Computed values

| Formula | Symmetry | Case | Functional | Remark | Energy relative to the I-42m ordering [meV per atom] |
|---|---|---|---|---|---|
| ordered NaIn0.5Ga0.5Te2 | Amm2 | - | DFT-r2SCAN | - | 6.685 |
| Cu2BiScSe4 | Amm2 | - | DFT-HSE06 | - | -7.341 |
| Li2HgBr4 | I-4 | - | mBEEF | doubtful: it includes the strain energy of another functional's geometry | -0.367 |
| ordered Mg0.25Hg0.75Se | Pc | - | SCAN | doubtful: it includes the strain energy of another functional's geometry | -1.697 |
| ordered Mg0.25Cd0.75Te | Amm2 | - | vdW-DF-C09 | doubtful: it includes the strain energy of another functional's geometry | -0.454 |
| MgCu2TiTe4 | Pmm2 | - | DFT-PBEsol | - | 29.52 |
| Cu3SbTe4 | Fmm2 | I-4 order | DFT-r2SCAN | doubtful: it includes the strain energy of another functional's geometry | -0.049 |
| MgLi2SiS4 | Aem2 | - | PBEsol+D3 | - | 155.5 |
| YLu3Cu4C4 | Amm2 | - | DFT-HSE06 | doubtful: it includes the strain energy of another functional's geometry | 0.261 |
| Cu2CaGeTe4 | C2 | - | GAM | doubtful: it includes the strain energy of another functional's geometry | 35.20 |
| Zn2CuGaSe4 | Pmm2 | - | DFT-HSE06 | doubtful: it includes the strain energy of another functional's geometry | 42.68 |
| MgAg2GeSe4 | Aem2 | - | DFT-r2SCAN | - | 75.01 |